DFT results

optB86b-vdW predicts that orthorhombic K$_2$MgSbI in Pmmn, no. 59 has a volume per atom of 35.0 A^3/atom.

r²SCAN gives tetragonal YPtGe in I4$_1$md, no. 109 a volume per atom of 20.9 A^3/atom.

r²SCAN+rVV10 gives triclinic potassium triborate in P1, no. 1 (spin-restricted) a volume per atom of 10.6 A^3/atom.

r²SCAN+U gives Li4Co3CrO8 in R-3m a volume per atom of 8.2 A^3/atom.